Simulation summary

## self-supporting (101)-cut sheet of tetragonal anatase (I41/amd) TiO₂ made up of 3 layers of cations, nothing adsorbed on either face
r²SCAN+rVV10 results
remark: not checked against measurements; these methods wrongly put other TiO2 phases below rutile
total energy referenced to the bulk rutile structure (space group P42/mnm): 327.0 meV per cation
ΔE_bulk of the parent crystal vs. rutile (P42/mnm): -4.3 meV per cation